Within GGA-PBEsol, the band of the Mo-O stretch of O bonded to Hf and Mo (one mode per cell) at the reacting site after the step O-H* + MoO2Cl2 → O-MoO2Cl* + HCl on hydroxylated (001)-oriented monoclinic HfO2 surface with 7.6 × 10¹⁴ bridging OH/cm² (simulation cell of 1.1 nm²) (remark: such values missed their lab check in r2SCAN+rVV10; the product may have lower forms) is found to have a harmonic frequency ω of 863 cm^-1.
Within HSE06 (partly with r²SCAN force constants) + T-matrix and Boltzmann transport, a zirconium dopant on a boron site in zinc-blende boron nitride (electrically neutral, paramagnetic with 1 unpaired e⁻) (remark: the same calculation in r2SCAN missed its lab check; leaves out scattering by the defect's spin or reorientation; from a small supercell, whose images affect the defect strongly; the force constants are rough) is found to have a lattice thermal conductivity κ_L (300 K, 1e17 defects/cm³) of 898 W/(m·K), a phononic thermal conductivity at 300 K with 1 × 10¹⁸ defects per cubic centimeter of 854 W/(m·K), a κ_ph (T = 300 K, n_def = 1 × 10¹⁹ cm⁻³) of 656 W/(m·K), a κ_L at 300 K with 1 × 10²⁰ defects/cm³ of 268 W/(m·K) and a lattice thermal conductivity (LTC) with 1 × 10^21 defects/cm^3 at T = 300 K of 61.4 W/(m·K).
A Ga atom (neighbours O at 1.82, 1.85, 1.85 and 1.91 Å; nearest metal Ga at 2.87 Å; 2.93 Å from the defect) at an O vacancy (charge +2; the missing O was bonded to 2 Ga; nearest metals Ga at 2.5 Å, Ga at 2.9 Å, Ga at 3.2 Å, Ga at 3.4 Å and Ga at 3.6 Å) in amorphous Ga2O3 was studied in r²SCAN (remark: not checked against measurements; a learned potential made the glass; includes a lasting rearrangement of the glass; without the cell's charged background, about 0.2 eV higher per unit of positive charge; with the core hole its sign may differ), where its initial-state gallium 1s core-electron binding energy minus its mean value in the film without defects equals 0.70 eV and its Ga 1s binding energy shift without final-state effects, relative to the same atom in the absence of the defect equals 0.83 eV.
SrTiO3 in the perovskite structure with 6 Ca and 6 Zr substituting for Sr and Ti, respectively, per 8 f.u. (single quasirandom supercell with P1 symmetry at zero stress, pseudocubic axes a, b, c from shortest to longest) was studied in r²SCAN+rVV10 (remark: not checked against measurements; the perovskite cell's tilts and polarity may come from its cation order), where its ⟨B–X–B⟩ angle (B = octahedral cation, X = bridging anion) equals 149.4 degrees and its largest departure of a unit-cell angle from 90° equals 1.4 degrees.
An O atom (bonded to 2 Ga and 1 Zn; 2.76 Å from the defect) (the higher in shift of 2 such) at an O vacancy holding one H (charge -1; as H on metal; the missing O was bonded to 2 Ga and 1 Zn; nearest metals Zn at 1.8 Å, Ga at 1.8 Å, Ga at 2.4 Å, Ga at 3.0 Å and Ga at 3.2 Å) in amorphous ternary oxide containing gallium and zinc in a mole ratio of 2 to 1 was studied in r²SCAN (remark: not checked against measurements; a learned potential made the glass; it may ionize in a larger cell; metals trap two of the electrons; without the cell's charged background, about 0.2 eV higher per unit of positive charge; with the core hole its sign may differ), where its initial-state oxygen 1s core-electron binding energy minus its mean value in the film without defects equals 0.45 eV and its O 1s binding energy shift without final-state effects, relative to the same atom in the absence of the defect equals -0.13 eV.
the gas-phase protolysis Ti(CH3CH(CH3)O)4 + HI → Ti(CH3CH(CH3)O)3I + CH3CH(CH3)OH was studied in ωB97X-D3(BJ), where its singlet TS entropy relative to isolated reactants (T = 298 K, p = 1 bar) equals -152.9 J/(mol K) and its ZPVE term in the enthalpy barrier for the singlet channel with respect to infinitely separated reactants equals 3.4 kJ mol⁻¹.
The removal of one surface atom as SiF4(g) on reconstructed alpha-cristobalite SiO2(101) slab with NH2, 3.7 HF per nm² adsorbed (cell area 1.63 nm²) was studied in RPBE//r²SCAN+rVV10 (remark: not checked against measurements; an upper bound; the surface is metastable, as it has a lower form), where its energy required for removal at the least strongly held site found, any ligands being taken from the surface equals 8.82 eV.
Within HSE06, an O vacancy in amorphous In-Al-Zn oxide (In:Al:Zn = 3:1:2) (mean over 3 sites with 1 In + 1 Al + 2 Zn around the O site) (remark: a learned potential made the glass; not checked against measurements; the RPA puts such levels lower in energy; some of its traps are shallow in r2SCAN, and may ionise in a larger cell) is found to have a charge-state transition level (2+/0) under the CBM of -0.51 eV, a depth of the ε(+2/0) transition level below the CBM, after any downhill hop at each charge of -0.56 eV and a (+2/0) level depth below E_C, both charge states fixed at one site of -0.29 eV.
a 4-layer stack of MoSi2N4 in AbBcBbA BcCaCcB CaAbAaC BcCaCcB stacking (registry given bottom first, anions in caps) was studied in HSE06 on r²SCAN+rVV10 geometries (remark: not checked against measurements), where its calculated energy band gap equals 2.11 eV.
Within HSE06 on r²SCAN+rVV10 geometries, a slab model of the orthorhombic Pca21 ZrO2 (011) surface (free-standing, 8 cation layers) (polar along c, added NH2⁻/H⁺ ion pairs at 1 per 38 Å² cell, anion on the positive face and cation on the negative) (remark: not checked against measurements; the bare film is only metastable) is found to have a formation energy per pair of surface charges from the clean film and NH3 (negative when energetically favoured) of -1.773 eV.
Within LAK on r²SCAN geometries, an In atom (neighbours O at 2.11, 2.15, 2.16, 2.17, 2.18 and 2.32 Å; nearest metal In at 2.95 Å; 2.38 Å from the defect) at interstitial H (charge +1; as a hydroxyl; nearest metals In at 2.4 Å, In at 2.7 Å, In at 2.7 Å, In at 2.8 Å and In at 2.8 Å) in amorphous In2O3 (remark: such values missed their lab check, which had only other elements; a learned potential made the glass) is found to have a nuclear quadrupole interaction constant C_Q(¹¹⁵In) of -181 MHz and an EFG tensor asymmetry of 0.84.
Within HSE06, rhodium in an interstitial position in alpha-aluminum oxide in R-3c, #167 (charge +1, spin 1, about S6 symmetry, nucleus: Rh with 6 O at 2.15 Å and 2 Al at 2.24 Å, part of the defect and with the most spin) (remark: transition-metal guests' couplings missed their lab check; the orbital term is left out, and may be large) is found to have a smallest-magnitude principal value of the ¹⁰³Rh hyperfine tensor of 68.5 MHz, an intermediate-magnitude principal value of the ¹⁰³Rh hyperfine tensor of 68.5 MHz, a largest-magnitude principal value of the ¹⁰³Rh hyperfine tensor of 77.7 MHz and a core-polarisation contribution to the isotropic ¹⁰³Rh hyperfine constant of 15.9 MHz.